Calculated properties

| Compound | Symmetry | Case | Method | Computed gap between the highest occupied and lowest unoccupied levels [eV] |
|---|---|---|---|---|
| Hg4 Mg1 Te5 | Cm | Ga substituting for Hg (site 3 of 4), 1-in-12 replacement | LDA | 0.000 |
| SnSi3 | P-4m2 | neutral Si vacancy (site 1 of 5), 24-atom cell | PBEsol | 0.000 |
| Al5 Ga1 In1 P7 | R3m | neutral P-on-Al antisite (site 3 of 5), 42-atom supercell | PBEsol | 0.037 |
| GaAlPSb | P2/m | neutral P-on-Sb antisite, 32-atom cell | r²SCAN+D3(BJ) | 0.000 |